Computed values

amorphous InGaZnO4, O atom (of a hydroxyl; neighbours Zn at 2.04 Å (which has 5 O), Ga at 2.17 Å (6 O), In at 2.32 Å (6 O); H at 0.986 Å; 0.99 Å from the defect) at interstitial H (charge +1; as a hydroxyl; nearest metals Zn at 2.2 Å, In at 2.6 Å, Ga at 2.7 Å, In at 2.8 Å and Ga at 2.9 Å) by LAK ΔSCF on r2SCAN geometries (remark: a learned potential made the glass; without the cell's charged background, about 0.2 eV higher per unit of positive charge) → XPS chemical shift ΔEb of the O 1s level relative to its mean in the defect-free film 1.35 eV